crystal  system  theory  remark  electron affinity χ [eV]
Sn₃ZnO₄  atomically thin sheet  DFT-PBEsol  doubtful  2.84
W₂MoTe₆  atomically thin sheet  DFT-PBEsol  -  3.66
Sn₃PbS₂Se₂  atomically thin sheet, +1.5% biaxial strain in its plane  DFT-PBEsol  doubtful  3.46
PbSnO₂  atomically thin sheet, +3.2% biaxial strain in its plane  PBE0@PBE  -  1.79
PbFI  sheet  DFT-PBE  -  4.26
ordered W₀.₅Mo₀.₅O₃  atomically thin sheet, -1% uniaxial strain in its plane, at right angles to a shortest lattice vector  DFT-PBEsol  doubtful  7.69
HgI2  sheet  HSE06@PBE  -  4.00
WSSe  atomically thin sheet, +3.2% biaxial strain in its plane  DFT-PBEsol  doubtful  4.01
HfSnS₄  atomically thin sheet  hybrid DFT (HSE06)  -  5.97
PbSn₃O₄  atomically thin sheet, +2.4% uniaxial strain along a shortest lattice vector, other dimensions held  DFT-PBEsol  doubtful  2.10
BiSbTe₃  atomically thin sheet  DFT-PBE  -  4.28
MnBiSbS₄  atomically thin sheet  DFT-PBE  doubtful  4.77
BiSbS₃  atomically thin sheet  DFT (LDA)  -  5.45
ordered Sn₀.₅Ge₀.₅Sb₂S₄  atomically thin sheet  DFT (LDA)  -  5.12
SnCdSSe  atomically thin sheet, -1.6% biaxial strain in its plane  DFT-PBEsol  -  3.82
ordered BiSbSe₁.₅Te₁.₅  atomically thin sheet  DFT (LDA)  doubtful  5.12
VSe₂  atomically thin sheet  hybrid DFT (HSE06)  -  5.21
PbO  atomically thin sheet, on the lattice of SnO  DFT-PBEsol  -  1.83
GeTe  atomically thin sheet  hybrid DFT (HSE06)  -  3.25
ordered Sn₀.₅Ge₀.₅Se₀.₂₅Te₀.₇₅  atomically thin sheet, +1.6% biaxial strain in its plane  rev-vdW-DF2  doubtful  3.88
GeSb₂Se₂Te₂  atomically thin sheet, -0.75% uniaxial strain along a shortest lattice vector  HSE06@PBE  doubtful  5.26
BePO₃  atomically thin sheet  DFT-PBE  -  3.37
ZrSn₂S₆  atomically thin sheet  optB86b-vdW  -  5.75
GaP  atomically thin sheet  hybrid DFT (HSE06)  -  3.57
InS  atomically thin sheet, -1.6% uniaxial strain in its plane, at right angles to a shortest lattice vector  r2SCAN+D4  -  4.43
CuAlTe₂  atomically thin sheet, +6% uniaxial strain in its plane, at right angles to a shortest lattice vector  DFT-PBEsol  -  4.04
ordered GeTe₀.₅Se₀.₅  atomically thin sheet, +2% uniaxial strain along a shortest lattice vector, other dimensions held  DFT-PBE  doubtful: the k-points may have missed a band edge, or a crossing of bands  3.59
WMoS3Se  sheet  DFT-PBEsol  doubtful  4.10
HfW₂S₃Se₃  atomically thin sheet, +0.5% biaxial strain in its plane  DFT (r2SCAN)  doubtful  5.45
ZrSnS₂Se₂  atomically thin sheet, +1% biaxial strain in its plane  DFT-PBEsol  -  6.26
Pt3TeSSe4  sheet, +1.6% uniaxial strain along a shortest lattice vector, other dimensions held  SCAN  doubtful  4.56
SnS  sheet, +1.5% biaxial strain in its plane  BLYP  -  2.80